First-principles data

| formula | space group | method | bulk elastic modulus [GPa] | observed |
|---|---|---|---|---|
| NaCu2AsSe4 | I-42m | r²SCAN | 49 | - |
| zinc-blende aluminum phosphide | F-43m | r²SCAN | 90 | bulk modulus 95 GPa |
| AsTeSe4 | C2/m | r2SCAN+D4 | 34 | - |
| ZnSi3P2 | I-4m2 | r²SCAN | 94 | - |
| hafnium tungstate | C2/c | r2SCAN+U | 69 | HfW2O8 (α, P213): bulk modulus 69 GPa (298 K) |
| BNH2 | Pmma | r2SCAN+rVV10 | 38 | - |
| ScPtBi | F-43m | r²SCAN | 110 | - |
| HfV3O8 | Pc | r2SCAN+U | 198 | - |
| HgVO3 | P-1 | r²SCAN | 37 | - |
| LuCuO2 | R-3m | r²SCAN | 136 | - |
| W2Se3S | R3m | r2SCAN+rVV10 | 54 | - |
| RbKBi2O6 | P4/mmm | r²SCAN | 104 | - |